Simulation summary

BaCa(CO3)2 (P321) / DFT (r2SCAN) / band center of the strongest IR absorption: 1445 1/cm / infrared intensity I_IR of the strongest IR-active phonon: 4206 km/mol / IR intensity summed over all modes: 6324 km/mol / wavenumber of the highest-lying longitudinal polar phonon: 1557 1/cm
K2LiAlP2 (Ibam), T = 300 K / DFT (r2SCAN) / 50% quantile of the κ_L-weighted phonon frequency distribution: 66 1/cm / 90% quantile of the κ_L-weighted phonon frequency distribution: 186 1/cm
BaCaMgAsP (Cmc2_1) / HSE06 + spin-orbit coupling / Seebeck coefficient S of the undoped material at 600 K: -247 μV/K / Seebeck coefficient S of the undoped material at 900 K: -202 μV/K
ordered Cd0.125Zn0.875Se (F-43m), hole carriers / r2SCAN + spin-orbit coupling / thermopower S with 1e+18 carriers/cm³ at 900 K: 676 μV/K / thermopower S with 1e+19 carriers/cm³ at 900 K: 478 μV/K / thermopower S with 1e+20 carriers/cm³ at 900 K: 285 μV/K / thermopower S with 1e+21 carriers/cm³ at 900 K: 121 μV/K
Zr3C2O (C2/m) / DFT (r2SCAN) / root-mean-square Fermi velocity: 0.67 ×10⁶ m/s / Allen–Dynes logarithmically averaged phonon energy: 36 meV / Allen–Dynes root-mean-square phonon frequency ω_2: 45 meV / λ⟨(ħω)²⟩: 850 meV² / median phonon energy weighted by α²F(ω)/ω: 32 meV / ħω_max: 77 meV
CaNb2F12 (C2), electrons as charge carriers / r2SCAN + spin-orbit coupling (remark: The electrons are so heavy that they may hop rather than move in bands, which the calculation assumes) / thermopower S with 1e+18 carriers/cm³ at 600 K: -853 μV/K / thermopower S with 1e+19 carriers/cm³ at 600 K: -655 μV/K / thermopower S with 1e+20 carriers/cm³ at 600 K: -456 μV/K / thermopower S with 1e+21 carriers/cm³ at 600 K: -258 μV/K
ordered AlAs0.5P0.5 (P-4m2) / DFT (r2SCAN) / powder SHG coefficient: 17.3 pm/V / d_max for E(2ω) ∥ E(ω): 23.7 pm/V / nonlinear optical Miller delta δ_M: 0.056 pm/V
Fe4O3F5 (Cmcm), at 300 K / r2SCAN+U / phonon thermal conductivity in the a direction inside one 100 nm grain: 4.6 W m⁻¹ K⁻¹ / phonon thermal conductivity in the b direction inside one 100 nm grain: 6.2 W m⁻¹ K⁻¹ / κ_L along c in a single 100 nm grain: 5.4 W m⁻¹ K⁻¹